Simulation summary

Crystal & Space group & Theory & Electron mean free path due to electron-phonon scattering at room temperature [nm] & Resistivity due to electron-phonon scattering at room temperature [uOhm cm] \\
\hline
FePd & No. 123 & phonons alone in PBEsol, with the spins held in order, at 300 K & 54.9 & 3.50 \\
Fe3Ir & No. 225 & phonons alone in PBEsol, with the spins held in order, at 300 K & 8.2 & 18.13 \\
Fe6Ga2B & No. 189 & phonons alone in PBEsol, with the spins held in order, at 300 K & 9.0 & 20.71 \\
Ti2Co21B6 & Fm-3m & phonons alone in PBEsol, with the spins held in order, at 300 K & 8.2 & 31.75 \\